First-principles data

* Ti₄F₁₅ (space group P2₁, No. 4): r²SCAN+U+rVV10 (remark: the magnetic order is undecided) magnetic moment per atom 0.05 μB per atom
* Mg₂₄Zn₇RuO₃₂ (space group Pm3̄m, No. 221): r2SCAN incompressibility 175 GPa
* KCa₂Ni₂Ru₄P₆ (space group I4/mmm, No. 139): r2SCAN shear modulus 53 GPa, elastic modulus (E) 131 GPa
* AlZr3Ti5WO20 (space group P-1): r2SCAN density 5.50 g/cm³, energy relative to competing phases 21 meV/atom, cohesive energy 6.94 eV atom⁻¹
* Y4Bi2ScInS12 (space group C2/c): HSE06 magnetic moment per atom 0.00 μB per atom
* Cs₄BaCaH₈ (space group Cmmm, No. 65): DD-r²SCANH with spin-orbit coupling calculated E_gap 5.09 eV
* Cs₂PtI₆ (cesium platinum iodide) (space group Fm3̄m, No. 225), H interstitial (Hᵢ): the study of a defect in HSE06 (with r²SCAN's lattice and size correction) EC − ED (HSE06) 0.78 eV, acceptor transition level of the defect above the valence band maximum (HSE06) 0.63 eV, min(ET − EV, EC − ET) for the deepest defect level in HSE06 0.63 eV, formation energy of interstitial H⁺ at the valence band maximum (HSE06, relative to H₂ gas) 0.80 eV
* UCo₁₅Ga₁₆ (space group Fm3̄m, No. 225), no spin: r2SCAN density 9.50 g/cm³, cohesive energy 3.85 eV atom⁻¹, density of states at the Fermi level 0.833 per eV per atom
* KCuSnSe₃(001) slab (space group C2/c, No. 15), against: TiO2: band alignment (HSE06, as a correction to r²SCAN+rVV10) HSE06 conduction band offset relative to rutile TiO₂ 1.39 eV, HSE06 valence band offset Ev(rutile TiO₂) − Ev(material) -3.88 eV, min(CBO, VBO) with respect to rutile TiO₂ (HSE06) -3.88 eV
* NdSiC₆ (space group P6/mmm, No. 191): r²SCAN+D4 density 4.28 g/cm³, energy relative to competing phases 37 meV/atom, density of states at the Fermi level 0.25 per eV per atom
* TaFeSi2 (space group Pbam): r2SCAN density 9.40 g/cm³, energy relative to competing phases 28 meV/atom, cohesive energy 5.92 eV atom⁻¹, density of states at the Fermi level 0.47 per eV per atom
* Ba₂Cu₂ThS₅ (space group C2/m, No. 12), elements: metals: r2SCAN energy cost of the most favourable interchange of two atoms of different species 1.59 eV
* Sr₃As₂S₆ (space group P2₁/c, No. 14): HSE06 calculated direct band gap 2.78 eV
* YScSeS(011̄2) slab (space group R3m, No. 160): RPBE DFT-RPBE adsorption energy Ead of molecularly adsorbed N₂ -1.34 eV
* TaPt7 (space group P-6m2): r2SCAN shear modulus 69 GPa, elastic modulus (E) 192 GPa
* Sr2CaSbBO3 (space group P63/m): HSE06 calculated E_gap 2.97 eV
* Ra₂Fe₂GeO₇ (space group P2₁, No. 4): r²SCAN+U magnetic moment per atom 0.00 μB per atom
* Li₇Ag₂Ta₁₅O₄₄ (space group R3, No. 146): r²SCANh ΔEf -2.74 eV atom⁻¹
* AgAlSn₂S₄ (space group P2₁/c, No. 14): r²SCAN+rVV10 magnetic moment per atom 0.00 μB per atom
* Zn₅Sn₂Si₃N₁₀ (space group I4̄, No. 82): r²SCAN+rVV10 ΔEf -0.64 eV atom⁻¹
* Sr₂HfTaO₆ (space group P2₁/c, No. 14), neutral vacant O site (Va_O), O-rich: r2SCAN ΔEf 6.66 eV
* ZrZnGa₂(001) slab (space group P4₂/mmc, No. 131): r2SCAN surface formation energy 1.46 J/m²
* Zn₁₁Mn₆Fe₆O₃₂ (space group R32, No. 155): r²SCAN+U magnetic moment per atom 0.00 μB per atom
* Hf₂V₂O₉(100) slab (space group Cmce, No. 64): r2SCAN IP 7.79 eV